DFT results

PBEsol run on UPd2Si2 (uranium palladium silicide) (Fmmm, No. 69), Co_{Pd}, sublattice concentration 1/12 finished: D(E) averaged from about 0.4 eV below to about 0.4 eV above EF = 1.492 states/eV per atom, spin polarization near EF = -0.35 %, net μ_spin per cell = 0.814 Bohr magnetons, highest spin magnetic moment among all atomic sites = 1.850 Bohr magnetons
r2SCAN+rVV10 run on RhPdZnGa (P4mm), (110) surface, 8.6 Å film finished: D(E) averaged from about 0.2 eV below to about 0.2 eV above EF = 0.333 states/eV per atom
r2SCAN run on Fe-Zn-Ga compound Fe4ZnGa (C2/m, No. 12), (110) surface plane, film 3.5 angstroms in thickness finished: work function Φ = 3.7 eV
r2SCAN run on Sr-Pt-Cu-Al compound Sr2PtCuAl4 (Pm, No. 6) finished: atomic volume = 22 Å³ per atom
r2SCAN run on Ba-In-Al compound Ba2In7Al (P-4m2, No. 115), In_{Al} (q = 0), 40-atom supercell, referenced to the pure elements finished: ΔEf = -0.5 eV
PBEsol+SOC run on Mg-Ir-Co-Al compound MgIrCoAl (F-43m, No. 216), Zn_{Co}, sublattice concentration 1/8 finished: D(E) averaged from about 0.4 eV below to about 0.4 eV above EF = 0.598 states/eV per atom, net μ_spin per cell = 0.498 Bohr magnetons, highest spin magnetic moment among all atomic sites = 0.510 Bohr magnetons, magnitude of the largest atomic orbital magnetic moment = 0.008 Bohr magnetons
r2SCAN+D3(BJ)-ATM run on (11-20)-oriented InAl3BAs5 surface (R3m, No. 160), film 7.9 angstroms in thickness finished: E_vac − E_VBM = 5.3 eV
HSE06 run on RbNa5As2 (rubidium sodium arsenide) (Immm, No. 71) finished: length of lattice vector a = 4.990 Å, cell parameter along the b axis = 8.948 Å, c lattice constant = 11.48 Å, ρ_calc = 2.270 g/cc, nearest-neighbor distance averaged over all atoms = 3.022 Å, minimum atomic pair distance r_min = 2.826 Å
OFR2 run on MnPd2O6 (manganese palladium oxide) (P-31m, No. 162) finished: direction-averaged hole mass mh (harmonic mean) = 3.098 m0, highest spin magnetic moment among all atomic sites = 2.725 Bohr magnetons
HSE06+D3 run on ZrGeSSe3 (Cmc2_1, No. 36), two-dimensional crystal, 2 monolayers finished: calculated lowest direct band-gap energy E_dir = 1.635 eV
HISS run on CaBi2F8 (calcium bismuth fluoride), (100)-oriented slab, ~8 Å thick, indexed on the ordered crystal's axes, outermost F replaced by H finished: E_vac − E_VBM = 6.8 eV
HSE12s run on Ti-Rh compound TiRh2 (Pnma, No. 62), (010) surface plane, film 8.2 angstroms in thickness finished: work function Φ = 4.2 eV